{"formula": "SiPN3", "sg": "P2_1", "xc": "HSE06", "remark": "with a line 93% as strong at 903 cm⁻¹", "strongest infrared line in HSE06 [cm⁻¹]": 1345}